Computed values

At the r2SCAN level, BaCr5Se8 (C2/m) shows a spontaneous magnetization of 0.61 T and a spin polarization P at the Fermi energy of 100 %.
At the r²SCAN+rVV10 level, PtV2S6 (C2/m) shows a volume-normalized absorption cross section of a small nanosphere in water (400–700 nm) of 8.9 μm²/μm³ and a volume-normalized absorption cross section of a small nanosphere in water (700–1350 nm) of 4.2 μm²/μm³.